First-principles data

With rev-vdW-DF2, we obtain for Hf(NH$_{2}$)I$_{3}$(a) → HfI$_{3}$(a) + NH$_{2}$(a), HfN(100), Hf/N termination a stretched Hf-N bond length in the TS geometry (bond breaking) of 3.21 Å, a ν‡ (magnitude of the imaginary frequency, fixed slab) of 133 cm^-1, a net adsorbate charge at the transition state from Bader analysis of -1.08 e and a ZPE(TS) − ZPE(reactant state) of -0.02 eV.